Computed values

With r2SCAN meta-GGA, we obtain for Ca2Pb3O8 (C2/m) (temperature: 300) a max. principal κL (300 K, BTE, r2SCAN) of 9.76 W/mK, an isotopically pure average lattice thermal conductivity at 300 K (r2SCAN, BTE) of 5.34 W/mK, a Γ_4ph/Γ_total of heat-carrying phonons at 300 K (r2SCAN, BTE) of 6.0 %, a mean free path above which phonons carry half of the heat at 300 K (Boltzmann transport, r²SCAN) of 18.5 nm, a BTE-calculated LTC along the a axis at 300 K using r2SCAN of 3.69 W/mK and a κL along b at 300 K (r2SCAN, phonon BTE) of 9.76 W/mK. With r2SCAN0, we obtain for Y2AlTe2I5 (C2/m) a calculated minimum vertical gap between the valence and conduction bands of 3.96 eV, a density of 4.31 g cm⁻³ and a signed distance to the hull of all other phases (positive above) of 34 meV per atom. Calculations on orthorhombic LaBO3 (lanthanum borate) (Cmcm, #63) with r2SCAN meta-GGA yield a Debye velocity vD of 3.47 km s⁻¹, a max. P-wave velocity VP over all directions of 7.55 km s⁻¹, a lowest elastic wave velocity along any direction of 2.71 km s⁻¹, a polycrystalline acoustic impedance of 29.7 MRayl and a minimum lattice thermal conductivity at 300 K (Cahill model) of 1.05 W/mK. Calculations on TaNbO3F3 (R3m) with r2SCAN meta-GGA yield a bulk modulus of 145 GPa. Calculations on monoclinic CuRuSe4 (P2_1/c, #14) with r2SCAN meta-GGA yield a density of 7.17 g cm⁻³, an atomisation energy per atom of 3.70 eV/atom and a DOS at EF of 0.479 per eV per atom. With r2SCAN meta-GGA, we obtain for orthorhombic LiAl2NbN4 (Pmn2_1, #31) an elastic shear modulus of 76 GPa and a Young modulus of 194 GPa. With r2SCAN+rVV10, we obtain for triclinic In2TiSe5 (P-1, #2) a bulk modulus of 48 GPa. Calculations on GeSi2N2 (Cmc21) (temperature: 300) with HSE06 hybrid DFT yield a largest principal value of the lattice thermal conductivity tensor at 300 K (HSE06, phonon BTE) of 63.28 W/mK, a mean lattice contribution to the thermal conductivity at 300 K with all elements monoisotopic (Boltzmann equation, HSE06) of 53.68 W/mK, a τ_4ph⁻¹/τ_tot⁻¹ for heat-carrying phonons at T = 300 K (HSE06, Boltzmann equation) of 4.0 %, a thermal-conductivity-weighted median phonon mean free path at 300 K from HSE06 BTE calculations of 227.9 nm, a lattice thermal conductivity κa at 300 K (Boltzmann transport, HSE06 hybrid functional) of 38.33 W/mK and a lattice thermal conductivity along the b axis at 300 K from the Boltzmann transport equation with HSE06 of 46.29 W/mK. With Boltzmann equation in r2SCAN, we obtain for tetragonal LaMnSbO (P4/nmm, #129) (temperature: 300) a mean fractional phonon linewidth ⟨Γ/ω⟩ at T = 300 K from r²SCAN of 1.5 % and a relative coherence contribution to the lattice thermal conductivity at 300 K (BTE, r2SCAN) of 1.30 %. With r2SCAN+rVV10, we obtain for rhombohedral Ba4PbBi3O12 (R-3, #148) a 555 nm reflectivity contrast between light polarizations of 1 points. With r2SCAN meta-GGA, we obtain for monoclinic Na7CN2 (C2/m, #12) a density of 1.36 g cm⁻³, a signed distance to the hull of all other phases (positive above) of 13 meV per atom, an atomisation energy per atom of 2.75 eV/atom and a DOS at EF of 0.22 per eV per atom. Calculations on TlAsO2 (Pbcm) with r2SCAN meta-GGA yield a density of 6.40 g cm⁻³, a signed distance to the hull of all other phases (positive above) of 67 meV per atom and an atomisation energy per atom of 3.74 eV/atom.